Simulation summary

At the r²SCAN level, LiYbS2 (R-3m) shows an elastic constant C11 of 114 GPa, an elastic constant C12 of 30.5 GPa, an elastic constant C13 of 26.0 GPa, an elastic constant C33 of 75.3 GPa, an elastic constant C44 of 20.1 GPa and an elastic constant C14 of -2.2 GPa.
According to r²SCAN shifted to the HSE06 gap, Ca2RuP4 (P21/c) has a n(589 nm) at 9° from the a axis of 3.64, a n (E ∥ b, λ = 589 nm) of 3.58 and a n (λ = 589 nm, E nearly ⊥ ab) of 3.97.